DFT-r2SCAN gives ordered CsZnSb0.5P0.5 (Pmma, no. 51) a calculated band gap of 0.41 eV.
DFT (LDA) gives MgZrCo2 (Fm-3m, no. 225) a calculated band gap of 0.00 eV.
HSE06+D3 predicts that CSe2 (Pbcn, no. 60) (at 2 GPa) has a calculated band gap of 2.33 eV.
DFT-PBEsol gives ZrPdGe2 (P4/nmm) a calculated band gap of 0.00 eV.
HSE06@PBE gives AgAlSTe (C2) (C2 order) a calculated band gap of 1.95 eV.
DFT-r2SCAN predicts that NbV3Rh12 (Im-3m, no. 229) has a calculated band gap of 0.00 eV.
HSE06+D3 gives CBr4 (I-42m, no. 121) a calculated band gap of 4.28 eV.
DFT-HSE06 gives B1 YN a calculated band gap of 1.08 eV. When it is measured, the band gap is 1.5 eV.
DFT-PBEsol gives Cu3Ge (P63/mmc, no. 194) a calculated band gap of 0.00 eV.
DFT-HSE06 predicts that AgCuHgSnTe4 (I-4, no. 82) has a calculated band gap of 0.27 eV.
DFT (LDA) gives InAl4N2P3 (I-4m2, no. 119) a calculated band gap of 0.00 eV.
TM gives Ba2IrScO6 (I4/mmm, no. 139) a calculated band gap of 0.00 eV.
BLYP gives ZrTi2V6 (C2/m, no. 12) (at 10 GPa) a calculated band gap of 0.00 eV.
DFT-HSE06 gives SrP6 (Pm-3m, no. 221) a calculated band gap of 0.00 eV.
DD-PBE0 predicts that AlBN2 (P3m1) has a calculated band gap of 5.82 eV.
DFT-PBEsol gives W2Pd2AgAu (Imma) (at 8 GPa) a calculated band gap of 0.00 eV.
rVV10 gives C3H9ClSi (P21/m, no. 11) (at 1 GPa) a calculated band gap of 5.83 eV.
SCAN gives Pb7SiC4 (P3m1, no. 156) a calculated band gap of 0.00 eV.
rVV10 gives TiMoCo6 (P-6m2) (-3% biaxial strain in the (0001) plane) a calculated band gap of 0.00 eV.
LAK gives NbMo2CrN4 (P3m1, no. 156) (P3m1 order with 14% unlike pairs) a calculated band gap of 0.00 eV.
mTASK predicts that CaB2O4 (I4/m, no. 87) has a calculated band gap of 8.07 eV.
LDA (VWN) predicts that Ni2Cu (P-3m1) has a calculated band gap of 0.00 eV.
GFN1-xTB (tight binding) predicts that Ti3S4SeTe (P3m1, no. 156) (remark: doubtful: it relaxed to a cell whose proportions differ from the given one's by over 8%) has a calculated band gap of 0.00 eV.
DFT-HSE06 predicts that SrPdZnAs2 (I-4m2, no. 119) has a calculated band gap of 0.00 eV.